B1 Bi1 Ca1 S4 [P-1, triclinic], neutral V_S center (site 1 of 3), 28-atom cell; LMBJ; calculated widest band gap in the vicinity of the Fermi level: 2.109 eV; calculated HOMO-LUMO gap: 2.109 eV
La2 Mg1 Mo1 O6 [R-3, rhombohedral]; r2SCAN+D3(BJ)-ATM; density of states within about 0.4 eV of the Fermi energy: 0.306 states/eV per atom; spin polarization around the Fermi energy: 100 %; largest on-site spin moment: 1.207 μB
Fe1 Ga3 Ge2 La3 [P-62m, hexagonal]; N12 (remark: doubtful: it includes the strain energy of another functional's geometry); E_f: -0.7 eV/atom
Sn5 Sr1 Te6 (010) surface [C2/m, monoclinic], 20.2 Å film; r2SCAN; average distance from each atom to its closest neighbor: 3.069 Å; extent of the slab's atomic coordinates along the surface normal: 18.45 Å; separation of the closest pair of atoms: 2.929 Å
Cu5 Sc1 Y4 (101) surface [P4/mmm, tetragonal], 13.3 Å film; PBEsol; density of states within about 0.2 eV of the Fermi energy: 0.769 states/eV per atom
Au2 Yb1 (110) surface [I4/mmm, tetragonal], 12.9 Å film; LDA (remark: doubtful); density of states within about 0.2 eV of the Fermi energy: 0.276 states/eV per atom
HfTa2Al2 [P4/mbm], (100) surface, 10.7 Å film; r2SCAN; E_vac − EF: 4.1 eV
B1 Hf3 Ni2 Rh3 [P-62m, hexagonal]; HSE06; density of states within about 0.4 eV of the Fermi energy: 0.261 states/eV per atom
FePt5 [P-62m]; SevenNet-0 (machine-learned potential); bulk elastic modulus: 249 GPa
ordered CdS0.2Se0.8 [Cm, monoclinic]; r2SCAN; reciprocal of the direction-averaged inverse hole effective mass: 0.263 m₀
Ag1 In2 Sb1 Te2 (100) surface [Cmc21, orthorhombic], 13.7 Å film; PET-OMat-S (machine-learned potential); γ_surf: 0.2 J/m2
Ba3YNb2O9 [P-3m1], neutral Nb interstitial, 30-atom cell; PBEsol; largest host-atom relaxation distance: 0.503 Å
marcasite-type ruthenium dinitride, Au_Ru center, 1 in 8; PBEsol; density of states within about 0.4 eV of the Fermi energy: 0.387 states/eV per atom
potassium vanadium antimonide [P6/mmm, hexagonal], Ga_Sb center (6-fold site), 1 in 15; vdW-DF-C09; density of states within about 0.4 eV of the Fermi energy: 0.567 states/eV per atom
U2CuAuSn2 [P-6m2], Ga substituting for Sn (next to 2 Au, 3 Cu and 6 U), 8.33% Ga; PBEsol; lattice constant a: 4.891 Å; cell length c: 5.787 Å; avg. dopant–NN distance (11 neighbors): 2.931 Å; relative change in volume per atom: -0.836 %
rock salt potassium bromide (001) surface, 19.7 Å film; PBEsol; γ_surf: 0.1 J/m2